| crystal | space group | system | method | remark | result |
|---|---|---|---|---|---|
| TaWAl10 | P312 | neutral Al vacancy (site 1 of 5), 36-atom cell | PBE | doubtful | density of states within about 0.4 eV of the Fermi level 0.401 states/eV per atom |
| NiSi | - | (001) film, about 11 Å thick | PBE | - | work function 4.46 eV |
| As2S3 (diarsenic trisulfide) | #12 | Sn_As (3-fold site), 25% Sn | r²SCAN+D3(BJ) | - | lattice constant a 13.15 Å; lattice constant b 3.570 Å; lattice constant c 9.610 Å; mean distance from the doped site to its 3 nearest neighbours 2.597 Å; change in volume per atom 3.578 % |
| HfO2 (hafnium dioxide) | - | (100) slab, about 9 Å thick | LDA | - | lattice constant a 3.527 Å; lattice constant b 5.075 Å; mean distance to the nearest neighbour 2.040 Å; height between the outermost atoms 7.205 Å |